When an isolated Sn atom on Cl–Si(111) with one Cl bonded to every outermost Si atom is calculated with PBEsol (remark: the same calculation in r2SCAN+rVV10 missed its lab check on barriers; the adatom is metastable, as it's lower once it enters or rearranges the surface), the hopping diffusion barrier in the easiest direction is 0.558 eV.

We ran r2SCAN+rVV10 on isolated Au(ads) on biaxially strained Al(111) (ε = −3%, compressive) (remark: not checked against measurements) and found that its hopping diffusion barrier in the easiest direction is 0.124 eV and its barrier for exchange with a surface atom is 0.574 eV.

We ran RPBE on a single Co atom adsorbed on a pseudomorphic Ag bilayer on Ru(0001) (remark: not checked against measurements; a lower site was missed; the search for paths was incomplete; a lower site may have been missed; the adatom is metastable, as it's lower once it enters or rearranges the surface; it may sink or react before it hops; the adatom is partly embedded, or the surface buckles under it; the added element's arrangement is assumed) and found that its hopping diffusion barrier in the easiest direction is 0.165 eV.

We ran PBEsol on an isolated Pd adatom on Pt(100) (remark: the same calculation in r2SCAN+rVV10 missed its lab check on barriers) and found that its hopping diffusion barrier in the easiest direction is 0.922 eV and its barrier for exchange with a surface atom is 0.774 eV.

When an isolated Co adatom on Mo(211) is calculated with PBEsol (remark: the same calculation in r2SCAN+rVV10 missed its lab check on barriers; functionals disagree on its spin), the hopping diffusion barrier in the easiest direction is 0.562 eV, the hopping diffusion barrier in the second easiest direction is 1.658 eV and the barrier for exchange with a surface atom is 1.397 eV.

When a single W adatom on the Cu(111) surface whose outermost layer is one-quarter Ga is calculated with RPBE (remark: not checked against measurements; functionals disagree on its spin; the added element's arrangement is assumed), the hopping diffusion barrier in the easiest direction is 0.122 eV and the barrier for exchange with a surface atom is 0.434 eV.